DFT results

Within RPA@r²SCAN, Sc3AsSeS (space group Imm2) is found to have an energy of mixing from Sc3AsSe2 and Sc3AsS2 in the Immm structure of 6.325 meV/atom.